Calculations on HfTi4S10 (C2/m) (-1.6% biaxial strain in the (001) plane) with HSE06 yield a calculated energy gap of 0.7 eV.

With HSE06, we obtain for Mg2SSe (P-4m2) (+2.4% uniaxial strain along [001]) a calculated energy gap of 3.8 eV.

With LDA, we obtain for Cr2P2O7 (C2/m) (remark: not the ground state) a calculated energy gap of 0.6 eV.

With HSE06, we obtain for Lu2Ba3O6 (I4/mmm) (on the lattice of Ba3In2O6) a calculated energy gap of 3.9 eV.

Calculations on Co3MnLa2Ge4 (C222) with HSEsol yield a calculated energy gap of 0.0 eV.

Calculations on Mo2ZrO8 (Pmn2_1) (+1% uniaxial strain along [001]) with HSE06 yield a calculated energy gap of 4.7 eV.

Calculations on RbScSe2 (P-3m1) (on the lattice of KScSe2) with GW (G0W0@HSE06) yield a calculated energy gap of 3.2 eV.

With SCAN, we obtain for Ge3Si (P3m1) (-2% biaxial strain in the (0001) plane) a calculated energy gap of 0.3 eV.

With HSE06, we obtain for CsRbS (P42/mmc) a calculated energy gap of 2.7 eV.

With LDA, we obtain for GaSb (at 1 GPa) a calculated energy gap of 0.2 eV. When GaSb (sphalerite, F-43m) at ambient pressure is measured, the band gap is 0.7 eV.

Calculations on KAlSeTe (I212121) (+2.4% uniaxial strain along [010]) with PBEsol+D3(BJ) (remark: doubtful: it relaxed to a cell whose proportions differ from the given one's by over 8%) yield a calculated energy gap of 2.2 eV.

With HSEsol, we obtain for Al5As3Se3 (Pmm2) a calculated energy gap of 2.0 eV.

Calculations on Au2K3CsSb2 (Pm) (on the lattice of CsK3Au2As2) with HSE06 yield a calculated energy gap of 1.5 eV.

With DD-r2SCANH, we obtain for Ag2SnGeBr6 (R3) (-1.5% uniaxial strain along [0001]) a calculated energy gap of 4.5 eV.

With HSE06, we obtain for Al2BAs2Sb (Imm2) (on the lattice of Ga2BAs2Sb) a calculated energy gap of 1.5 eV.

With PBE0, we obtain for CdGeP2 chalcopyrite (-0.5% biaxial strain in the (001) plane) a calculated energy gap of 2.4 eV. In the lab, unstrained CdGeP2 (I-42d) shows a band gap of 1.8 eV.